Calculated properties

We ran DFT-LDA on the (10-10) surface of CaY2Ag6 (P6/mmm) (14.0 Å film) and found that its density of states within about 0.2 eV of the Fermi level is 0.733 states/eV per atom.